Q: What does HISS give for RbErTe2 [R-3m]?
A: The atomic volume is 37.0 Å³ per atom.

Task: estimate the PET-OMat-S (machine-learned potential) result for GeSn [P-6m2].
Answer: atomic volume 30.0 Å³ per atom

Task: estimate the HSE06 result for Al2As3In2Sb [Cm].
Answer: atomic volume 27.0 Å³ per atom

Task: estimate the Stillinger-Weber (force field) result for Cd2Hg2SSe3 [P3m1].
Answer: shear modulus (VRH average) 26.14 GPa, Young's modulus (Voigt–Reuss–Hill average) 67.69 GPa, elastic stiffness c11 91.67 GPa, elastic stiffness c12 37.61 GPa, elastic stiffness c13 34.72 GPa and elastic stiffness c33 96.86 GPa

Task: estimate the PBEsol result for CO2 [C2].
Answer: Γ-point frequency of the computational cell's topmost phonon branch 1291 cm-1

Q: What does HSE06 give for Ag2K2S4Th [C2/m]?
A: The cell parameter a is 15.15 Å, the unit-cell parameter b is 4.183 Å, the cell length c is 7.749 Å, the theoretical density is 4.736 g/cm³, the average distance from each atom to its closest neighbor is 2.751 Å and the conventional unit cell angle β is 110.9 °.

Task: estimate the MACE-MPA-0 (machine-learned potential) result for CuMoNb2Ru4 [P4/mmm] (remark: doubtful: it relaxed to a cell whose proportions differ from the given one's by over 8%).
Answer: elastic stiffness c44 110.0 GPa, Hill-averaged Poisson ratio 0.352, isotropic aggregate VP 6.123 km s⁻¹, speed of sound (shear waves, polycrystal) 2.927 km s⁻¹ and Debye temperature derived from elastic moduli 397.2 K

Task: estimate the r²SCAN+SOC result for B8BaCaNb2 [Immm].
Answer: electronic DOS in a window of about ±0.4 eV centered on the Fermi energy 0.264 states/eV per atom

Q: What does PBEsol give for Cd2S3Se2Zn3 [R3m]?
A: The atomic volume is 22.5 Å³ per atom.

Task: estimate the r²SCAN+rVV10 result for BCo2SiY [I4mm] (in the ScCo2BSi lattice).
Answer: electronic DOS in a window of about ±0.2 eV centered on the Fermi energy 0.344 states/eV per atom

Task: estimate the WC result for B2PbS4 [I422].
Answer: atomic volume 18.6 Å³ per atom

Q: What does r²SCAN+rVV10+SOC give for Hf3S2Se2Te2 [P3m1]?
A: The atomic volume is 26.0 Å³ per atom.

Task: estimate the vdW-DF2 result for Mo7W [Cmmm].
Answer: electronic DOS in a window of about ±0.2 eV centered on the Fermi energy 0.560 states/eV per atom

Task: estimate the PET-OMat-S (machine-learned potential) result for Zr2Cu2Si2AsP [P4mm].
Answer: elastic stiffness c44 82.88 GPa, Hill-averaged Poisson ratio 0.245, isotropic aggregate VP 6.160 km s⁻¹, speed of sound (shear waves, polycrystal) 3.579 km s⁻¹ and Debye temperature derived from elastic moduli 471.4 K

Q: What does SCAN give for AlSe3TeTlZn [P1] (remark: doubtful: it includes the strain energy of another functional's geometry)?
A: The formation energy from the elements is -0.57 eV atom⁻¹.

Q: What does rVV10 give for GeC2N2S2 [P-1] (on the lattice of SnC2N2S2) (remark: without LO-TO splitting)?
A: The highest Γ-point phonon frequency is 2063 cm-1.